monoclinic hafnium dioxide, nearest-neighbor Sc_Hf–V_O pair, at the O site with 3 Hf neighbors (average distance 2.08 Å), spin moment 0 μB in the +1 charge state and 1 μB in the 0 charge state, with the 0 charge state in a metastable structure / HISS (remark: the host also self-traps holes; such barriers missed their lab check, and real ones can be far lower) / hole capture barrier E_b (classical, CCD, initial charge state q = 0): 2.46 eV / activation barrier for capture of a hole at charge 0, Marcus model: 2.06 eV